Computed values

Compound & Symmetry & System & Theory & Sn isomer shift relative to CaSnO$_{3}$ or SnO$_{2}$ [mm/s] & Sn quadrupole splitting [mm/s] & Electric field gradient (EFG) V$_{zz}$ at tin nuclei [×10²¹ V/m²] & Sn-site field-gradient asymmetry parameter \\
\hline
Ba$_{12}$Au$_{6}$Sn & Im$\bar{3}$, #204 & 119Sn Mössbauer spectroscopy & r²SCAN & 1.94 & 0.04 & -0.45 & 0.34 \\